r2SCAN+rVV10 with HSE06 band edges predicts that a monoclinic MoO2(10-1)/AlSb(110) stack (remark: this method failed a lab check: a barrier's change between two metals on one substrate) has an n-SBH of 0.956 eV and a p-SBH of 0.598 eV.
r2SCAN+rVV10 with HSE06 band edges predicts that monolayer MoTe2 contacted by RhTe2 (remark: this method failed a lab check: a barrier's change between two contacts, against spectra) has an n-SBH of 0.832 eV and a p-SBH of 0.544 eV.
r2SCAN with HSE06 band edges predicts that the interface between CoSi2 and Si(110) has an n-SBH of 0.546 eV and a p-SBH of 0.573 eV. In the lab, CoSi2 on Si shows a Schottky barrier for electrons of 0.65 eV (n-type) and a Schottky barrier for holes of 0.45 eV (p-type).
r2SCAN+rVV10 with HSE06 band edges predicts that an Au(111)/BiI3(0001) stack (remark: this method failed a lab check: a barrier's change between two metals on one substrate) has an n-SBH of -0.0939 eV and a p-SBH of 2.10 eV.
r2SCAN+rVV10 with HSE06 band edges gives a Ti5Al2C3(0001)/AlN(0001)A stack (remark: this method failed a lab check: a barrier's change between two metals on one substrate) an n-SBH of 2.91 eV and a p-SBH of 2.74 eV.
r2SCAN+rVV10 with HSE06 band edges predicts that an Au(110)/Cs2ZrCl6(110) stack, fit 2 (remark: this method failed a lab check: a barrier's change between two metals on one substrate) has an n-SBH of 1.05 eV and a p-SBH of 3.88 eV.
r2SCAN+rVV10 with HSE06 band edges gives a NbIr3(100)/BeTe(100) stack, fit 2 (remark: this method failed a lab check: a barrier's change between two metals on one substrate) an n-SBH of 2.24 eV and a p-SBH of 0.140 eV.
r2SCAN+rVV10 with HSE06 band edges gives a Th(100)/Ta3N5(001) stack (remark: this method failed a lab check: a barrier's change between two metals on one substrate) an n-SBH of -0.00962 eV and a p-SBH of 2.24 eV.
r2SCAN+rVV10 with HSE06 band edges gives Fm-3m ErAs(100) on Fm-3m CaS(100), fit 2 (remark: this method failed a lab check: a barrier's change between two metals on one substrate; 4f levels left out) an n-SBH of 1.55 eV and a p-SBH of 1.84 eV.
r2SCAN+rVV10 with HSE06 band edges gives a Cr(100)/Ag3PS4(100) stack (remark: this method failed a lab check: a barrier's change between two metals on one substrate) an n-SBH of 1.30 eV and a p-SBH of 0.997 eV.
r2SCAN+rVV10 with HSE06 band edges predicts that a Mo2N(001)/SrS(100) stack (remark: this method failed a lab check: a barrier's change between two metals on one substrate) has an n-SBH of 0.515 eV and a p-SBH of 2.90 eV.
r2SCAN+rVV10 with HSE06 band edges gives Fm-3m Ni(111) on P63mc GaN(0001)A (remark: this method failed a lab check: a barrier's change between two metals on one substrate) an n-SBH of 1.53 eV and a p-SBH of 1.67 eV. Experimentally, Ni on GaN has a Schottky barrier for electrons of 0.96 eV (film, (0001) face, 298 K, Ni/Au contact, unintentionally doped, plasma-etched then TBCl-etched surface, ideality factor 1.18, current-voltage) and a Schottky barrier for holes of 1.9 eV (chemically cleaned, air-exposed surface, SXPS).
r2SCAN+rVV10 with HSE06 band edges gives a NiSb2(010)/K2Te(111) stack, fit 2 (remark: this method failed a lab check: a barrier's change between two metals on one substrate) an n-SBH of 1.36 eV and a p-SBH of 1.43 eV.
r2SCAN+rVV10 with HSE06 band edges gives a WN(10-10)/Rb2Te(111) stack, fit 3 (remark: this method failed a lab check: a barrier's change between two metals on one substrate) an n-SBH of 2.30 eV and a p-SBH of 0.218 eV.
r2SCAN+rVV10 with HSE06 band edges predicts that a RuB2(001)/Ba2PbO4(110) stack (remark: this method failed a lab check: a barrier's change between two metals on one substrate) has an n-SBH of 0.0963 eV and a p-SBH of 2.31 eV.
r2SCAN+rVV10 with HSE06 band edges predicts that an YGa2(10-11)/SrSnO3(001) stack (remark: this method failed a lab check: a barrier's change between two metals on one substrate) has an n-SBH of 0.136 eV and a p-SBH of 3.44 eV.